{"formula": "Al-terminated θ-CuAl₂(001) surface with one Al atom at 2.3 Å depth replaced by F", "case": "F relaxes off the site", "xc": "rev-vdW-DF2", "height of F above the clean surface's top atoms [Å]": -1.76, "displacement of F from the lattice site [Å]": 1.25, "distance from F to the nearest Al [Å]": 1.82, "Bader charge of F [e]": -1.00, "largest displacement of a host atom [Å]": 0.51}